First-principles data

According to G₀W₀@r2SCAN (with r2SCAN's spin-orbit coupling added), Cs2SnBr2Cl4 (I4/mmm) has a calculated minimum direct band gap (G0W0+SOC) of 4.69 eV and a calculated ΔEg (direct minus fundamental, SOC-corrected G0W0) of 0.00 eV.